WMn (space group R-3m); SCAN (remark: not the ground state; doubtful: it includes the strain energy of another functional's geometry); relative energy vs. the Cmm2 polymorph: 225.3 meV per atom